| compound | case | theory | remark | shortest C-Co distance from the solute [angstrom] | shortest C-Ta distance from the solute [angstrom] | net atomic charge of the C solute (Bader) [e] | C solute Voronoi volume [Å3] |
|---|---|---|---|---|---|---|---|
| substitutional C on the Si sublattice at the B20 CoSi(001)/bcc Ta(110) coincidence interface | most stable site, 1 solute atom per 1.15 nm² of interface area, commensurate at 6:15 surface cells, rotation 1°, ε(Ta) = 2.7% and -3.2% | r2SCAN | an idealized interface, with no sites tried inside the Ta; r2SCAN probably overstates its magnetism; a lower structure may exist; a lower, rearranged form isn't counted; may not be fully relaxed; the host has moments that may be an artifact; the interface was relaxed in a higher electronic state | 1.83 | 2.11 | -1.18 | 9.3 |